Simulation summary

Al₃O₅ (space group Immm)
functional: r²SCAN
enthalpy of formation: -2.85 eV/atom

Ti2Mo3Mn6In (space group Immm)
functional: r²SCAN
enthalpy of formation: 0.06 eV/atom

Ca₇LaNi₄Co₄N₈ (space group Pmm2)
functional: r²SCAN
enthalpy of formation: -0.76 eV/atom

AlTiN (space group P3m1)
functional: r²SCAN
enthalpy of formation: -1.25 eV/atom

TaVWCrAgAl (space group P4/nmm)
functional: r²SCAN
enthalpy of formation: -0.07 eV/atom

Li₆Mn₂ON₂S (space group P4bm)
functional: r²SCAN
enthalpy of formation: -1.08 eV/atom

ScNiSi (space group P-62m)
functional: r²SCAN
enthalpy of formation: -0.84 eV/atom

NaSrSb (space group P-62m)
functional: r²SCAN+rVV10
enthalpy of formation: -1.03 eV/atom

Mn₂VI₆ (space group Pnnm)
functional: r²SCAN+U+rVV10
enthalpy of formation: -0.81 eV/atom

LaSbS₄ (space group P1̄), non-spin-polarized
functional: r²SCAN+rVV10
enthalpy of formation: -1.11 eV/atom

PdGaAl (space group R3̄m)
functional: r²SCAN
enthalpy of formation: -0.54 eV/atom

Ag₂CrSi (space group P4/nmm)
functional: r²SCAN
enthalpy of formation: -0.07 eV/atom

Ag2ScCl7 (space group C2/m)
functional: r²SCAN+rVV10
enthalpy of formation: -1.32 eV/atom

NiSb2 (space group Pnnm), no spin
functional: r²SCAN+rVV10
enthalpy of formation: -0.21 eV/atom
experiment: NiSb2 (ε, Pnnm): formation enthalpy = -74.1 kJ/mol

Sn3BN5 (space group Pbam)
functional: r²SCAN
enthalpy of formation: -0.14 eV/atom

ZnSn₂Sb₂ (space group F222)
functional: r²SCAN+rVV10
enthalpy of formation: -0.06 eV/atom

ZnAl₆SiP₈ (space group Imm2)
functional: LAK
enthalpy of formation: -0.66 eV/atom

ScTi3O6 (space group P21/m)
functional: r²SCAN+U
enthalpy of formation: -3.35 eV/atom

Ti6CuGa (space group F4132)
functional: r²SCAN
enthalpy of formation: -0.20 eV/atom

Hf₄PtSi₅ (space group P4₂/nmc)
functional: r²SCAN
enthalpy of formation: -0.69 eV/atom

LiTi(CN2)2 (space group Pbcn)
functional: r²SCAN
enthalpy of formation: -0.64 eV/atom

ThSi (space group Pnma)
functional: r²SCAN
enthalpy of formation: -0.72 eV/atom
experiment: formation enthalpy = -0.663 eV/atom (298 K)

MnGeTeO₆ (space group P321)
functional: r²SCAN+U+rVV10
enthalpy of formation: -1.65 eV/atom

Y₅Si₂ (space group Pnma)
functional: r²SCAN
enthalpy of formation: -0.56 eV/atom